## TiZr₂TaSe₈ in #12, neutral selenium vacancy (site 4 of 4), relative to the pure elements, supercell of 24 atoms
MS-PBEl results
remark: doubtful: it includes the strain energy of another functional's geometry
formation energy: 3.03 eV

## In₃Al₂N₃As₂ in #8, neutral fluorine interstitial, relative to the pure elements, supercell of 30 atoms
r2SCAN meta-GGA results
formation energy: -2.84 eV

## YScN₂ in #164, neutral yttrium vacancy (site 1 of 2), relative to the pure elements, supercell of 48 atoms
DFT (PBEsol) results
remark: doubtful
formation energy: 8.99 eV

## CdHg5STe5 in Cm, neutral Te-on-Hg antisite (site 2 of 5), 36-atom cell, from the pure elements
HSE06 hybrid DFT results
remark: doubtful: it includes the strain energy of another functional's geometry
formation energy: 1.76 eV

## Sr₂PdNi₃As₄ in #115, neutral nickel vacancy (4-fold site), relative to the pure elements, supercell of 30 atoms
PET-OMat-S (machine-learned potential) results
formation energy: 0.32 eV

## germanium monoselenide (GeSe) in #8, neutral germanium vacancy (3-fold site), 30-atom cell, Ge-rich growth conditions
HSE06 hybrid DFT results
remark: doubtful: it includes the strain energy of another functional's geometry
formation energy: 0.75 eV

## BaPb₂Ti₃O₉ in #6, neutral barium antisite on the lead site (site 1 of 2), relative to the pure elements, supercell of 30 atoms
HSE06 hybrid DFT results
remark: doubtful: it includes the strain energy of another functional's geometry
formation energy: -4.32 eV

## ordered Ga₀.₈₇₅Al₀.₁₂₅As₀.₈₇₅Sb₀.₁₂₅ in #160, neutral antimony antisite on the arsenic site (site 3 of 7), relative to the pure elements, supercell of 48 atoms
HSE06 hybrid DFT results
remark: doubtful: it includes the strain energy of another functional's geometry
formation energy: 0.83 eV

## SrTa2O6 in P4/mmm, neutral Sr vacancy, 36-atom cell, from the pure elements
HSE06 hybrid DFT results
remark: doubtful: it includes the strain energy of another functional's geometry
formation energy: 11.10 eV

## CaMgIn in #62, neutral magnesium vacancy, relative to the pure elements, supercell of 24 atoms
DFT (PBEsol) results
formation energy: 1.24 eV

## Pb₅CdSe₃Te₃ in #25, neutral lead vacancy (site 5 of 5), relative to the pure elements, supercell of 24 atoms
SevenNet-0 (machine-learned potential) results
formation energy: 0.96 eV

## V₄AuSiC₂ in #187, neutral silicon antisite on the gold site, relative to the pure elements, supercell of 32 atoms
MACE-MPA-0 (machine-learned potential) results
formation energy: -0.49 eV

## ordered Si₁.₅Ge₀.₅C in #31, neutral carbon interstitial, relative to the pure elements, supercell of 24 atoms
r²SCAN-L results
remark: doubtful: it includes the strain energy of another functional's geometry
formation energy: 1.75 eV

## In5Ga3Se8 in Pm, neutral Se vacancy (site 8 of 8), 32-atom cell, from the pure elements
r²SCAN+D3(BJ)-ATM results
remark: doubtful: it includes the strain energy of another functional's geometry
formation energy: 2.42 eV

## RbPd₂F₅ in #74, neutral fluorine vacancy (site 2 of 2), relative to the pure elements, supercell of 32 atoms
DFT (PBEsol) results
remark: doubtful: the cell isn't fully relaxed
formation energy: 2.79 eV

## Sc₆SiAs₂Se₃ in #12, neutral arsenic vacancy, relative to the pure elements, supercell of 36 atoms
r2SCAN meta-GGA results
formation energy: 3.93 eV

## TaMo₂ReSe₈ in #25, neutral molybdenum vacancy (site 1 of 2), relative to the pure elements, supercell of 24 atoms
DFT (PBEsol) results
remark: doubtful: it includes the strain energy of another functional's geometry
formation energy: 3.94 eV

## ordered Hg₀.₂₅Zn₀.₇₅S₀.₅Se₀.₅ in #156, neutral selenium antisite on the sulfur site (site 2 of 4), relative to the pure elements, supercell of 48 atoms
DFT (PBEsol) results
formation energy: 0.25 eV

## TiW in #59, neutral tungsten vacancy (next to 4 Ti and 4 W), 32-atom cell, Ti-rich growth conditions
OFR2 results
remark: doubtful: it includes the strain energy of another functional's geometry
formation energy: 2.47 eV

## MgTaRh₂ in #139, neutral tantalum vacancy, relative to the pure elements, supercell of 32 atoms
HSE06 hybrid DFT results
remark: doubtful: it includes the strain energy of another functional's geometry
formation energy: 2.48 eV

## Al₇PAs₆ in #160, neutral arsenic vacancy (site 4 of 6), relative to the pure elements, supercell of 42 atoms
DFT (PBEsol) results
formation energy: 3.87 eV

## In4Ga2As3Sb3 in P1, neutral In vacancy (site 3 of 4), 36-atom cell, from the pure elements
PET-MAD-S 1.6 (machine-learned potential) results
formation energy: 3.10 eV

## MgPd₆Ag₅ in #12, neutral silver vacancy (site 1 of 3), relative to the pure elements, supercell of 36 atoms
PET-MAD-S 1.6 (machine-learned potential) results
formation energy: 1.48 eV

## ScRh₄Ga₃ in #166, neutral scandium antisite on the rhodium site (14-fold site), relative to the pure elements, supercell of 32 atoms
PET-MAD-S 1.6 (machine-learned potential) results
formation energy: 0.58 eV